## In₃Al₃AsSb₅ (Pm), As(Sb)⁰ defect (site 4 of 5), pure-element reservoirs, 24-atom supercell
GGA-PBEsol results
formation energy: -0.30 eV

## ZrSeTe (P3m1)
PBE+D3(BJ) results
lattice constant a: 3.791 Å
lattice constant c: 6.326 Å

## silver subfluoride (Ag2F) (P-3m1), (11-20) surface, 4.6 Å film
GGA-PBE results
density of states within about 0.2 eV of the Fermi level: 0.241 states/eV per atom

## cobalt metal, film, in (0001) orientation,, ~8 Å thick, outermost Co replaced by Cu
GGA-PBEsol results
work function: 5.01 eV

## titanium monosilicide (Cmmm), (100) facet, 10.9-Å-thick slab
DFT-LDA results
work function: 4.11 eV

## WVO4 (Cmmm)
GGA-PBE results
density of states within about 0.2 eV of the Fermi level: 0.454 states/eV per atom
spin polarisation near the Fermi level: 57.06 %
largest spin moment on one atom: 1.349 μB

## In4Ga4As6SbP (Pm)
SevenNet-l3i5 (machine-learned potential) results
formation energy: -0.24 eV/atom

## Hf₄ZrTiN₆ (C2/m)
GGA-PBEsol results
density of states within about 0.4 eV of the Fermi level: 0.335 states/eV per atom
energy of mixing from Hf2ZrN3 and Hf2TiN3 in the Immm structure: 4.033 meV/atom